Within DFT (r2SCAN), Ba₂(CN₂)F₂(011̄2) surface (No. 164) is found to have a surface energy of 0.43 J/m2. K₂Mg₂ZnO₄ (No. 15) was studied in DFT (r2SCAN), where its net magnetic moment equals 0.00 μB/atom. LiYI4 (P2/m) was studied in r²SCAN+U, at the ground state's structure, where its estimated depth of Ce³⁺'s 5d level below the conduction band equals 0.55 eV. Pb15RuTe24 (P1) was studied in r²SCAN+rVV10, where its shear modulus equals 11 GPa and its Young's modulus equals 30 GPa. Within hybrid DFT (HSE06), Y₅CuSe₄ (No. 12) is found to have a calculated band gap of 0.00 eV. Y₂HgTl (No. 225) was studied in DFT (r2SCAN), where its bulk modulus equals 68 GPa. Sr₃BiN (No. 221) was studied in r²SCAN+rVV10, where its net magnetic moment equals 0.00 μB/atom. Zr₃TaN₂(110) surface (No. 63) was studied in DFT (r2SCAN), where its surface energy equals 2.43 J/m2.